We ran revTPSS on CdGeS2 in I4/mcm (+3.6% biaxial strain in the (001) plane, other dimensions held) and found that its density of states at the Fermi level is 0.362 states/eV per atom.